Q: What does PET-OMat-S (machine-learned potential) give for an As substitutional on Se (As_{Se}) in Mg2CdHgSe4 in I-42m, #121 (on 1 of 16 sublattice sites)?
A: The substitutional energy is 1.85 eV.

Task: estimate the DFT (r2SCAN) result for a S substitutional on P (S_{P}) (site 2 of 2) in La4P3F in Cmmm, #65 (on 1 of 12 sublattice sites) (remark: doubtful: the cell may not be fully relaxed).
Answer: substitutional energy -1.24 eV

Task: estimate the PET-OMat-S (machine-learned potential) result for P substituting for B in CrB-type NbB in Cmcm (1 in 14).
Answer: substitutional energy 0.74 eV

Q: What does hybrid DFT (HSE06) give for a Cr substitutional on Ti (Cr_{Ti}) in TiCu2Al in Fm-3m, #225 (on 1 of 8 sublattice sites)?
A: The substitutional energy is 0.91 eV.

Task: estimate the hybrid DFT (HSE06) result for a Hg substitutional on In (Hg_{In}) in HfCoPtIn in R3m, #160 (on 1 of 8 sublattice sites) (remark: doubtful: it includes the strain energy of another functional's geometry).
Answer: substitutional energy 1.09 eV

Task: estimate the optB88-vdW result for a Na substitutional on Sr (Na_{Sr}) in Ba4SrCa3 in P4/mmm, #123 (on 1 of 4 sublattice sites).
Answer: substitutional energy -0.08 eV

Task: estimate the hybrid DFT (HSE06) result for an In substitutional on Pd (In_{Pd}) (site 1 of 5) in MgPd14Sb in P4/mmm, #123 (on 1 of 28 sublattice sites) (remark: doubtful).
Answer: substitutional energy -2.34 eV

Q: What does PET-OMat-S (machine-learned potential) give for Ga substituting for Sn in Ag5InSn in P4/mmm (1 in 4)?
A: The substitutional energy is 0.06 eV.